DFT results

AM05 predicts that BeCdSn₂Sb₂As₂ (space group Fmm2, No. 42) (remark: doubtful: it includes the strain energy of another functional's geometry) has a mixing enthalpy with respect to I4̄2m BeCdSn₂As₄ and I4̄2m BeCdSn₂Sb₄ of 21.94 meV atom⁻¹.